Computed values

* K2AuP in Cmcm, holes: HSE06+SOC highest power factor normalised by the relaxation time at 300 K 11 ×10¹⁰ W/(m K² s), highest power factor normalised by the relaxation time at 600 K 20 ×10¹⁰ W/(m K² s), highest power factor normalised by the relaxation time at 900 K 27 ×10¹⁰ W/(m K² s)